Relaxed structures from a DFT study of the etch step (*Ge)2GeF2 + F(g) → (*Ge)GeF3 + *Ge• (F• breaking the Ge-Ge back bond; once the site has reacted with 1 HF) on Ge(111), with one H on each top Ge atom

They can include metastable forms and reference structures, such as a clean host or a free molecule. Learned potentials proposed many of the starting structures, and made any amorphous part.

A slab (F2Ge54H18), relaxed in r2SCAN+rVV10 with the first 27 atoms held:
74
Lattice="11.9997 0 0 -5.9999 10.3921 0 0 0 22.5" pbc="T T F"
H 0 0 6
H 4 0 6
H 8 0 6
H -2 3.464 6
H 2 3.464 6
H 6 3.464 6
H -4 6.928 6
H 0 6.928 6
H 4 6.928 6
Ge 0 0 7.541
Ge 4 0 7.541
Ge 8 0 7.541
Ge -2 3.464 7.541
Ge 2 3.464 7.541
Ge 6 3.464 7.541
Ge -4 6.928 7.541
Ge 0 6.928 7.541
Ge 4 6.928 7.541
Ge 0 2.309 8.358
Ge 4 2.309 8.358
Ge 8 2.309 8.358
Ge -2 5.773 8.358
Ge 2 5.773 8.358
Ge 6 5.773 8.358
Ge -4 9.237 8.358
Ge 0 9.237 8.358
Ge 4 9.237 8.358
Ge 4 2.241 10.748
Ge -0.003 2.318 10.795
Ge 8.007 2.318 10.795
Ge -1.998 5.784 10.795
Ge 2.009 5.768 10.796
Ge 5.994 5.765 10.796
Ge -4.021 9.219 10.809
Ge 0.022 9.222 10.808
Ge 4.002 9.25 10.811
Ge 4.002 4.534 11.493
Ge 1.992 1.148 11.597
Ge 6.012 1.151 11.596
Ge 10.003 1.168 11.636
Ge 0.003 4.63 11.613
Ge 8.004 4.629 11.613
Ge -1.997 8.092 11.617
Ge 2.033 8.071 11.668
Ge 5.971 8.068 11.671
Ge 4.007 4.515 13.889
Ge 2.024 1.236 14.026
Ge 5.986 1.233 14.025
H 4.01 6.052 14.011
Ge 10.003 1.185 14.081
Ge -0.002 4.662 14.053
Ge 8.012 4.662 14.053
Ge -1.994 8.134 14.056
Ge 1.935 8.179 14.132
Ge 6.078 8.182 14.135
Ge 4.005 0.062 14.822
Ge -1.994 3.5 14.844
Ge 2.012 3.533 14.822
Ge 6.003 3.529 14.821
Ge 0.059 0.115 14.865
Ge 7.951 0.111 14.862
Ge -3.96 6.957 14.877
Ge -0.026 6.957 14.876
Ge 4.007 7.621 15.319
H 4.008 0.064 16.363
H 0.116 0.155 16.397
H 7.895 0.153 16.395
H -1.991 3.51 16.384
H 2.087 3.532 16.357
H 5.928 3.527 16.355
F 4.005 6.259 16.423
H -3.929 6.933 16.415
H -0.052 6.934 16.415
F 4.001 8.852 16.589

A slab (F3Ge54H18), relaxed in r2SCAN+rVV10 with the first 27 atoms held:
75
Lattice="11.9997 0 0 -5.9999 10.3921 0 0 0 25" pbc="T T F"
H 0 0 6
H 4 0 6
H 8 0 6
H -2 3.464 6
H 2 3.464 6
H 6 3.464 6
H -4 6.928 6
H 0 6.928 6
H 4 6.928 6
Ge 0 0 7.541
Ge 4 0 7.541
Ge 8 0 7.541
Ge -2 3.464 7.541
Ge 2 3.464 7.541
Ge 6 3.464 7.541
Ge -4 6.928 7.541
Ge 0 6.928 7.541
Ge 4 6.928 7.541
Ge 0 2.309 8.358
Ge 4 2.309 8.358
Ge 8 2.309 8.358
Ge -2 5.773 8.358
Ge 2 5.773 8.358
Ge 6 5.773 8.358
Ge -4 9.237 8.358
Ge 0 9.237 8.358
Ge 4 9.237 8.358
Ge -0.002 2.318 10.794
Ge 4.008 2.256 10.758
Ge 8.01 2.321 10.793
Ge -1.993 5.778 10.794
Ge 2.014 5.772 10.798
Ge 6.003 5.783 10.795
Ge -4.004 9.225 10.798
Ge 0.038 9.219 10.804
Ge 4.01 9.248 10.797
Ge 4.004 4.558 11.538
Ge 6.009 1.149 11.606
Ge 1.986 1.152 11.611
Ge 9.995 1.169 11.642
Ge 0.004 4.632 11.634
Ge 7.994 4.636 11.635
Ge -1.996 8.096 11.619
Ge 2.044 8.075 11.688
Ge 5.971 8.091 11.686
Ge 4.017 4.449 13.941
Ge 2 1.18 14.036
Ge 6.008 1.19 14.031
Ge -1.994 8.096 14.043
Ge 9.996 1.193 14.083
Ge 0.015 4.67 14.074
Ge 8.007 4.681 14.074
Ge 2.047 8.122 14.149
Ge 5.936 8.115 14.135
H 4.067 5.974 14.185
Ge 3.998 0.027 14.811
Ge -1.998 3.516 14.847
Ge 6.023 3.479 14.846
Ge 0.001 0.052 14.862
Ge 7.968 0.054 14.856
Ge 1.989 3.483 14.852
Ge -4.032 7.002 14.862
Ge 0.004 6.983 14.873
Ge 3.921 7.323 15.671
H 4.002 0.034 16.351
H 0.054 0.117 16.394
H 7.917 0.127 16.387
H -1.996 3.512 16.387
H 2.054 3.451 16.382
H 5.958 3.459 16.377
F 2.71 6.276 16.445
F 5.228 6.369 16.407
H -3.938 6.978 16.394
H -0.084 6.961 16.405
F 3.94 8.69 16.772

A slab (F3Ge54H18), relaxed in r2SCAN+rVV10 with the first 27 atoms held:
75
Lattice="11.9997 0 0 -5.9999 10.3921 0 0 0 25" pbc="T T F"
H 0 0 6
H 4 0 6
H 8 0 6
H -2 3.464 6
H 2 3.464 6
H 6 3.464 6
H -4 6.928 6
H 0 6.928 6
H 4 6.928 6
Ge 0 0 7.541
Ge 4 0 7.541
Ge 8 0 7.541
Ge -2 3.464 7.541
Ge 2 3.464 7.541
Ge 6 3.464 7.541
Ge -4 6.928 7.541
Ge 0 6.928 7.541
Ge 4 6.928 7.541
Ge 0 2.309 8.358
Ge 4 2.309 8.358
Ge 8 2.309 8.358
Ge -2 5.773 8.358
Ge 2 5.773 8.358
Ge 6 5.773 8.358
Ge -4 9.237 8.358
Ge 0 9.237 8.358
Ge 4 9.237 8.358
Ge -0.002 2.316 10.795
Ge 4.008 2.256 10.759
Ge 8.009 2.319 10.793
Ge -1.993 5.776 10.795
Ge 2.014 5.77 10.799
Ge 6.003 5.782 10.796
Ge -4.004 9.224 10.8
Ge 0.038 9.217 10.804
Ge 4.01 9.246 10.798
Ge 4.005 4.558 11.54
Ge 6.009 1.147 11.605
Ge 1.987 1.151 11.611
Ge 9.996 1.166 11.641
Ge 0.004 4.629 11.634
Ge 7.995 4.633 11.634
Ge -1.995 8.093 11.618
Ge 2.044 8.073 11.686
Ge 5.971 8.089 11.687
Ge 4.019 4.447 13.944
Ge 2 1.178 14.037
Ge 6.007 1.184 14.029
Ge -1.994 8.092 14.044
Ge 9.993 1.191 14.082
Ge 0.014 4.665 14.075
Ge 8.005 4.676 14.074
Ge 2.044 8.119 14.147
Ge 5.938 8.113 14.136
H 4.082 5.971 14.193
Ge 3.997 0.023 14.811
Ge -1.999 3.513 14.847
Ge 6.023 3.471 14.845
Ge 7.968 0.049 14.855
Ge -0.003 0.05 14.863
Ge 1.989 3.481 14.855
Ge -4.032 6.996 14.862
Ge 0.004 6.977 14.874
Ge 3.915 7.317 15.671
H 4.002 0.03 16.35
H 0.05 0.118 16.395
H 7.915 0.119 16.386
H 2.052 3.448 16.386
H -1.997 3.506 16.387
H 5.959 3.451 16.376
F 2.711 6.263 16.446
F 5.231 6.378 16.41
H -3.937 6.971 16.393
H -0.082 6.956 16.405
F 3.928 8.683 16.774

A slab (F3Ge54H18), relaxed in r2SCAN+rVV10 with the first 27 atoms held:
75
Lattice="11.9997 0 0 -5.9999 10.3921 0 0 0 25" pbc="T T F"
H 0 0 6
H 4 0 6
H 8 0 6
H -2 3.464 6
H 2 3.464 6
H 6 3.464 6
H -4 6.928 6
H 0 6.928 6
H 4 6.928 6
Ge 0 0 7.541
Ge 4 0 7.541
Ge 8 0 7.541
Ge -2 3.464 7.541
Ge 2 3.464 7.541
Ge 6 3.464 7.541
Ge -4 6.928 7.541
Ge 0 6.928 7.541
Ge 4 6.928 7.541
Ge 0 2.309 8.358
Ge 4 2.309 8.358
Ge 8 2.309 8.358
Ge -2 5.773 8.358
Ge 2 5.773 8.358
Ge 6 5.773 8.358
Ge -4 9.237 8.358
Ge 0 9.237 8.358
Ge 4 9.237 8.358
Ge -0.013 2.318 10.791
Ge 3.992 2.28 10.775
Ge 7.994 2.319 10.791
Ge 2.014 5.748 10.805
Ge -2.006 5.773 10.793
Ge 6 5.785 10.782
Ge -3.989 9.242 10.78
Ge 0.041 9.211 10.828
Ge 4.032 9.243 10.801
Ge 5.994 1.148 11.595
Ge 1.977 1.153 11.603
Ge 9.987 1.163 11.613
Ge -0.006 4.627 11.622
Ge 4.017 4.582 11.586
Ge 7.987 4.628 11.621
Ge -2.005 8.088 11.607
Ge 6.012 8.084 11.64
Ge 2.077 8.044 11.688
Ge 1.945 1.177 14.028
Ge 5.927 1.206 14.018
Ge 9.979 1.188 14.048
Ge 4.007 4.598 14.007
Ge -2.108 8.113 14.032
Ge -0.014 4.655 14.062
Ge 7.987 4.652 14.061
Ge 5.831 8.036 14.062
Ge 1.859 8.2 14.181
H 4.234 6.136 14.319
Ge 3.937 0.03 14.82
Ge -2.014 3.496 14.837
Ge 1.978 3.496 14.846
Ge 5.983 3.49 14.83
Ge 7.873 6.971 14.83
Ge 5.94 10.365 14.83
Ge 7.923 0.147 14.854
Ge -0.147 6.96 14.863
Ge 3.091 7.414 16.17
H 3.961 0.031 16.358
H 11.967 0.029 16.367
H 7.92 0.206 16.387
H 1.981 3.394 16.374
H -2.008 3.482 16.377
H 5.967 3.456 16.367
H -0.161 6.933 16.4
H 7.954 6.961 16.367
F 2.848 5.766 16.666
F 4.718 7.673 16.721
F 2.225 8.238 17.429

A slab (F3Ge54H18, net moment 1 μB), relaxed in r2SCAN+rVV10 with the first 27 atoms held:
75
Lattice="11.9997 0 0 -5.9999 10.3921 0 0 0 25" pbc="T T F"
H 0 0 6
H 4 0 6
H 8 0 6
H -2 3.464 6
H 2 3.464 6
H 6 3.464 6
H -4 6.928 6
H 0 6.928 6
H 4 6.928 6
Ge 0 0 7.541
Ge 4 0 7.541
Ge 8 0 7.541
Ge -2 3.464 7.541
Ge 2 3.464 7.541
Ge 6 3.464 7.541
Ge -4 6.928 7.541
Ge 0 6.928 7.541
Ge 4 6.928 7.541
Ge 0 2.309 8.358
Ge 4 2.309 8.358
Ge 8 2.309 8.358
Ge -2 5.773 8.358
Ge 2 5.773 8.358
Ge 6 5.773 8.358
Ge -4 9.237 8.358
Ge 0 9.237 8.358
Ge 4 9.237 8.358
Ge 0.007 2.318 10.792
Ge 4.01 2.274 10.771
Ge 8.009 2.32 10.794
Ge -1.995 5.775 10.795
Ge 2.007 5.767 10.786
Ge 5.993 5.751 10.806
Ge -4.034 9.215 10.827
Ge -0.01 9.24 10.78
Ge 3.982 9.253 10.799
Ge 2.005 1.149 11.595
Ge 6.021 1.148 11.6
Ge 10.011 1.17 11.618
Ge 0.009 4.626 11.617
Ge 3.996 4.57 11.57
Ge 8.009 4.627 11.63
Ge -1.999 8.084 11.606
Ge 1.996 8.08 11.589
Ge 5.93 8.05 11.682
Ge 2.076 1.221 14.019
Ge 6.05 1.178 14.03
Ge 4.029 4.542 13.989
Ge -1.921 8.115 14.035
Ge 2.032 8.119 14.01
Ge 10.03 1.198 14.056
Ge 0.023 4.65 14.057
Ge 8.015 4.655 14.074
Ge 6.131 8.221 14.171
H 3.984 6.051 14.317
Ge 4.054 0.031 14.82
Ge 8.048 0.011 14.832
Ge -1.977 3.504 14.846
Ge 2.026 3.503 14.839
Ge 6.035 3.471 14.85
Ge 0.076 6.958 14.839
Ge 0.084 0.16 14.864
Ge -3.884 6.962 14.872
Ge 4.812 7.37 16.083
H 4.035 0.029 16.359
H 8.026 0 16.37
H 0.107 0.219 16.395
H 6.009 3.373 16.378
H -1.971 3.488 16.385
H 2.051 3.473 16.375
H -3.854 6.963 16.409
H 0.046 6.972 16.375
F 3.125 7.164 16.466
F 5.441 5.852 16.657
F 5.259 8.419 17.39

A slab (F3Ge54H18), relaxed in r2SCAN+rVV10 with the first 27 atoms held:
75
Lattice="11.9997 0 0 -5.9999 10.3921 0 0 0 25" pbc="T T F"
H 0 0 6
H 4 0 6
H 8 0 6
H -2 3.464 6
H 2 3.464 6
H 6 3.464 6
H -4 6.928 6
H 0 6.928 6
H 4 6.928 6
Ge 0 0 7.541
Ge 4 0 7.541
Ge 8 0 7.541
Ge -2 3.464 7.541
Ge 2 3.464 7.541
Ge 6 3.464 7.541
Ge -4 6.928 7.541
Ge 0 6.928 7.541
Ge 4 6.928 7.541
Ge 0 2.309 8.358
Ge 4 2.309 8.358
Ge 8 2.309 8.358
Ge -2 5.773 8.358
Ge 2 5.773 8.358
Ge 6 5.773 8.358
Ge -4 9.237 8.358
Ge 0 9.237 8.358
Ge 4 9.237 8.358
Ge -0.002 2.316 10.795
Ge 4.008 2.256 10.759
Ge 8.009 2.319 10.793
Ge -1.993 5.776 10.795
Ge 2.014 5.77 10.799
Ge 6.003 5.782 10.796
Ge -4.004 9.224 10.799
Ge 0.038 9.217 10.804
Ge 4.01 9.246 10.798
Ge 4.005 4.557 11.54
Ge 6.009 1.147 11.605
Ge 1.987 1.151 11.611
Ge 9.996 1.166 11.641
Ge 0.004 4.629 11.634
Ge 7.995 4.633 11.634
Ge -1.995 8.093 11.618
Ge 2.044 8.073 11.686
Ge 5.971 8.089 11.686
Ge 4.019 4.447 13.944
Ge 1.999 1.178 14.037
Ge 6.007 1.185 14.029
Ge -1.994 8.092 14.043
Ge 9.993 1.19 14.082
Ge 0.014 4.665 14.075
Ge 8.005 4.676 14.074
Ge 2.044 8.12 14.147
Ge 5.938 8.112 14.136
H 4.081 5.972 14.193
Ge 3.997 0.023 14.81
Ge -1.998 3.513 14.847
Ge 6.023 3.472 14.845
Ge -0.003 0.05 14.863
Ge 7.968 0.05 14.855
Ge 1.989 3.481 14.855
Ge -4.032 6.996 14.862
Ge 0.004 6.977 14.874
Ge 3.915 7.317 15.672
H 4.002 0.03 16.35
H 0.051 0.117 16.395
H 7.915 0.119 16.386
H 2.052 3.448 16.385
H -1.996 3.506 16.387
H 5.959 3.452 16.376
F 2.71 6.263 16.446
F 5.231 6.378 16.409
H -3.936 6.972 16.393
H -0.082 6.956 16.405
F 3.929 8.684 16.773

A slab (F3Ge54H18), relaxed in r2SCAN+rVV10 with the first 27 atoms held:
75
Lattice="11.9997 0 0 -5.9999 10.3921 0 0 0 25" pbc="T T F"
H 0 0 6
H 4 0 6
H 8 0 6
H -2 3.464 6
H 2 3.464 6
H 6 3.464 6
H -4 6.928 6
H 0 6.928 6
H 4 6.928 6
Ge 0 0 7.541
Ge 4 0 7.541
Ge 8 0 7.541
Ge -2 3.464 7.541
Ge 2 3.464 7.541
Ge 6 3.464 7.541
Ge -4 6.928 7.541
Ge 0 6.928 7.541
Ge 4 6.928 7.541
Ge 0 2.309 8.358
Ge 4 2.309 8.358
Ge 8 2.309 8.358
Ge -2 5.773 8.358
Ge 2 5.773 8.358
Ge 6 5.773 8.358
Ge -4 9.237 8.358
Ge 0 9.237 8.358
Ge 4 9.237 8.358
Ge -0.013 2.318 10.791
Ge 3.993 2.28 10.775
Ge 7.994 2.318 10.791
Ge 2.014 5.748 10.805
Ge -2.006 5.773 10.793
Ge 6 5.785 10.782
Ge -3.988 9.242 10.78
Ge 0.041 9.211 10.828
Ge 4.032 9.243 10.801
Ge 5.994 1.148 11.595
Ge 1.977 1.153 11.603
Ge 9.987 1.162 11.613
Ge -0.006 4.627 11.622
Ge 4.017 4.582 11.586
Ge 7.987 4.628 11.621
Ge -2.005 8.087 11.607
Ge 6.012 8.084 11.64
Ge 2.077 8.044 11.688
Ge 1.945 1.177 14.028
Ge 5.927 1.205 14.018
Ge 9.978 1.187 14.048
Ge 4.007 4.598 14.007
Ge -2.108 8.113 14.032
Ge -0.014 4.655 14.061
Ge 7.987 4.652 14.061
Ge 5.831 8.036 14.062
Ge 1.859 8.199 14.181
H 4.235 6.137 14.318
Ge 3.937 0.03 14.82
Ge -2.014 3.496 14.837
Ge 1.978 3.496 14.846
Ge 5.983 3.489 14.83
Ge 7.873 6.971 14.83
Ge 5.94 10.365 14.83
Ge 7.923 0.147 14.854
Ge -0.147 6.96 14.863
Ge 3.09 7.415 16.171
H 3.961 0.03 16.358
H 11.967 0.029 16.367
H 7.92 0.205 16.387
H 1.981 3.394 16.374
H -2.008 3.481 16.377
H 5.967 3.456 16.367
H -0.161 6.932 16.4
H 7.954 6.961 16.367
F 2.855 5.766 16.667
F 4.716 7.682 16.722
F 2.22 8.235 17.43
